full-Heusler VMn₂Si(110) surface, film 4.0 angstroms in thickness by PBEsol (remark: doubtful) -> work function 4.7 eV
Mo (molybdenum), (110)-oriented slab, ~9 Å thick by PBE -> work function 4.6 eV
SnSi₂ (tin silicide) (I-4m2, No. 119), (100) slab, hydrogen-terminated film, 4.1 Å thick by LDA -> ionization energy 4.9 eV
SnO₂ (tin dioxide) (P3₂21, No. 154), (0001) slab, film 14.6 angstroms in thickness by PBEsol -> surface energy 0.6 J/m2
Fe-Ni compound Fe₂Ni (Immm, No. 71), Zn-for-Ni substitution, sublattice concentration 1/9 by r2SCAN (remark: doubtful: it includes the strain energy of another functional's geometry) -> substitution energy 0.4 eV
ZrPtSi₂ (zirconium platinum silicide) (Pmn2₁, No. 31) by LDA -> lattice constant a 4.050 Å, lattice constant b 5.725 Å, lattice constant c 5.272 Å, density 9.305 g/cm³, mean distance to the nearest neighbour 2.562 Å, shortest distance between two atoms 2.498 Å
w-boron nitride(10-10) surface, film 11.0 angstroms in thickness by RPBE -> electron affinity 2.5 eV; vs observed: BN (cubic, F-43m): electron affinity -0.3 eV
V2Mn (P-3m1), (0001) surface, 13.0 Å film by LDA (remark: doubtful) -> work function 4.0 eV
Ge₉Sn₂Si (Cm, No. 8) by LDA (remark: doubtful: it includes the strain energy of another functional's geometry) -> energy of mixing from Ge3Si and Ge3Sn in the Cm structure 4.540 meV/atom
GaN, (10-10) film, about 8 Å thick, with In for the outermost Ga by PBE -> ionization energy 4.8 eV
Zr₂TiSi₃O₁₂ (P2, No. 3) by PBEsol -> mean electron mass 1.92 m_e
3R-gallium selenide, 2D sheet, layer number N = 1 by r²SCAN+D4 -> ionization energy 6.1 eV; vs observed: GaSe (phase not stated): ionisation energy 5.4 eV
TiNbO₄ (titanium niobium oxide) (Cmmm, No. 65) by WC -> density of states within about 0.2 eV of the Fermi level 0.585 states/eV per atom
MgGeAsP (I2₁2₁2₁, No. 24) by SevenNet-0 (machine-learned potential) -> shear modulus (Hill average) 18.68 GPa, Young's modulus (Hill average) 50.47 GPa, highest zone-centre vibration of the computed cell 339.5 cm⁻¹, energy of mixing from MgGeP2 and MgGeAs2 in the I-42d structure -6.624 meV/atom, Poisson's ratio (Hill average) 0.351, longitudinal speed of sound in a polycrystal 4.810 km/s
FeCo2Ni (P4/mmm), Au substituting for Ni, 25% Au by PBE -> density of states within about 0.4 eV of the Fermi level 0.899 states/eV per atom, spin polarisation near the Fermi level -48.12 %, net spin moment of the cell 25.04 μB, largest spin moment on one atom 2.664 μB
Bi₄SSe₅ (C2/m, No. 12), 2D sheet, 2L by PBE+D3(BJ) -> calculated smallest direct gap 0.540 eV
Hf-Ni compound HfNi₃ (P6₃/mmc, No. 194), (0001) slab, film 6.4 angstroms in thickness by r2SCAN (remark: doubtful: it includes the strain energy of another functional's geometry) -> surface energy 2.3 J/m2
Ba2SrPbO (P4/mmm) by MACE-MPA-0 (machine-learned potential) (remark: doubtful: the cell and its end members may not have kept one structure) -> energy of mixing from Ba3PbO and Sr3PbO in the Pm-3m structure 13.00 meV/atom
IrO2 (P42/mnm), (110) surface, 9.6 Å film by SevenNet-0 (machine-learned potential) -> surface energy 0.9 J/m2
Li₆Hf₂O₇ (lithium hafnium oxide) (C2/c, No. 15), Y-for-Hf substitution, sublattice concentration 1/4 by PW91 -> net spin moment of the cell 0.938 μB, largest spin moment on one atom 0.146 μB
kalsilite (KAlSiO₄) (P6₃, No. 173), neutral interstitial Al, pure-element reservoirs, 42-atom supercell by PET-OMat-S (machine-learned potential) -> defect formation energy 2.8 eV
HfZrVN₃ (hafnium zirconium vanadium nitride) (P3m1, No. 156), (11-20) slab, film 6.3 angstroms in thickness by r2SCAN (remark: doubtful) -> work function 3.2 eV
rock-salt SnTe (Fm-3m) by PBE -> bulk modulus 41 GPa; vs observed: bulk modulus 43.5 GPa (cubic, 300 K)
PtPdGeSi(010) surface (Pmc2₁, No. 26), film 6.1 angstroms in thickness by revPBE (remark: doubtful: it includes the strain energy of another functional's geometry) -> surface energy 1.3 J/m2